Simulation summary

r2SCAN meta-GGA predicts that GaAlO2 (R-3m, no. 166) (under uniaxial strain of -2.4% in the [1-100] direction) has a c-axis lattice parameter of 18.22 Å, a volumetric mass density of 5.276 g cm⁻³, a mean nearest-neighbor separation of 1.910 Å, a distance from aluminum to the closest atom in its first coordination shell of 1.864 Å, a maximum first-shell bond length around aluminum of 1.891 Å and an avg. transverse strain ε_T of 0.389 %.
rev-vdW-DF2 gives Ga3Al2AsSb4 (R3m) (-2.4% uniaxial strain along [0001], other dimensions held) a mean density of states in a window of roughly ±0.2 eV centred on E_F of 0.049 states/eV per atom.
PET-OMat-S (machine-learned potential) predicts that TiMoNbC3 (C2) has a largest normal-mode wavenumber at the simulation cell's Brillouin-zone center of 695.0 1/cm.
PET-OMat-S (machine-learned potential) gives Mg3PbSe4 (Pmmm, no. 47) a cell volume per atom of 23.5 Å³/atom.